ωB97X-D3(BJ) gives gaseous Cu(nacnac)(PF3) (name: (N,N'-dimethyl-2,4-pentanediiminato)(trifluorophosphine)copper) a Cu-N distance (center to ligand) of 1.928 Å, a Cu-P distance of 2.093 Å, a N-Cu-N angle of 102 degrees and a N-Cu-P angle of 129 degrees. ωB97X-D3(BJ) gives the transition state of the gas-phase silylation Cu(dmap)2 + SiH2Cl2 → Cu(SiHCl2)(dmap) + Hdmap (doublet path, step 2 of 2; Hdmap: 1-dimethylamino-2-propanol, dmap: 1-dimethylamino-2-propoxide) a Cu-N distance (bond that the reaction breaks) of 2.04 Å, a Cu-N Mayer bond order (bond that the reaction breaks) of 0.80, a H-Si distance (bond that the reaction breaks) of 2.23 Å, a H-Si Mayer bond order (bond that the reaction breaks) of 0.34, a Cu-Si distance (bond that the reaction forms) of 3.08 Å and a Cu-Si Mayer bond order (bond that the reaction forms) of 0.18.